Simulation summary

| Crystal | Symmetry | Case | Method | Remark | Result |
|---|---|---|---|---|---|
| InBi<sub>3</sub>S<sub>6</sub> | Cmc2<sub>1</sub>, No. 36 | - | DFT (r2SCAN) | - | unit-cell edge length a 11.13 Å; unit-cell edge length b 13.78 Å; cell length c 6.684 Å |
| Co<sub>2</sub>Mn | Cmcm, No. 63 | (010) face, 6.3 Å film | mBEEF | doubtful | net magnetization 2.3 μB per atom |
| Mo2S2SeTe | Pm | sheet, 2 layers | HSE06+D3(BJ) | - | calculated band gap E<sub>g</sub> 1.2 eV |
| Al<sub>6</sub>Ni | R-3, No. 148 | (11-20) face, 11.0 Å film | DFT (r2SCAN) | - | surface energy 1.1 J/m² |
| Pd<sub>2</sub>Ti<sub>4</sub>Si<sub>3</sub>Ge | Amm2, No. 38 | - | DFT (PBEsol) | - | atomic volume 15 A^3/atom |
| Bi<sub>2</sub>SnBa<sub>2</sub> | Cmc2<sub>1</sub>, No. 36 | (100) face, 4.7 Å film | DFT (r2SCAN) | - | conduction band minimum below the vacuum level 2.6 eV |
| KS | P-62m | N substituting for S (site 1 of 2), 1 in 18 | DFT (r2SCAN) | - | calculated largest gap near E<sub>F</sub> 1.024 eV; calculated energy separation between the highest filled and lowest empty states 0.000 eV |
| Sn<sub>3</sub>Zr<sub>2</sub>S<sub>5</sub>Se<sub>5</sub> | P1, No. 1 | Cl<sub>S</sub> (site 1 of 5), 1 in 10 | HSE06+D3(BJ) | - | calculated largest gap near E<sub>F</sub> 0.450 eV; calculated energy separation between the highest filled and lowest empty states 0.000 eV |
| CaCuO2 | P4/mmm | P substituting for O, 1 in 16 | hybrid DFT (HSE06) | - | substitution energy 5.6 eV |
| TiHfSe<sub>4</sub> | C2/m, No. 12 | two-dimensional crystal, 2 layers | HSE12 | doubtful: this k-mesh is coarse for a metal | conduction band minimum below the vacuum level 4.9 eV |
| RhTaP | P31m, No. 157 | V<sub>P</sub><sup>×</sup> (3-fold site), 27-atom cell | DFT (PBEsol) | - | electronic density of states near the Fermi level (within about 0.4 eV) 0.678 states/eV per atom |
| LiGaMn2O6 | R3 | neutral O vacancy (site 1 of 2), 40-atom cell | DFT (PBEsol) | - | net spin magnetisation per cell 24 Bohr magnetons; maximum spin magnetic moment on a single atom 2.869 Bohr magnetons |
| arsenopyrite-type FeAsTe | - | (010) face, 12.1 Å film | DFT-LDA | doubtful: it includes the strain energy of another functional's geometry | surface energy 1.5 J/m² |
| Li<sub>2</sub>CsSb | Pmmn, No. 59 | V<sub>Sb</sub><sup>×</sup>, 32-atom cell | hybrid DFT (HSE06) | - | calculated largest gap near E<sub>F</sub> 0.642 eV; calculated energy separation between the highest filled and lowest empty states 0.000 eV; net spin magnetisation per cell 1 Bohr magnetons; maximum spin magnetic moment on a single atom 0.033 Bohr magnetons |
| CoVMn<sub>2</sub>Mo<sub>2</sub> | C2/m, No. 12 | - | DFT (r2SCAN) | - | bulk modulus B<sub>0</sub> 279 GPa |
| Ba<sub>2</sub>Si<sub>3</sub> | Cmcm, No. 63 | - | DFT-LDA | - | electronic density of states near the Fermi level (within about 0.4 eV) 0.494 states/eV per atom |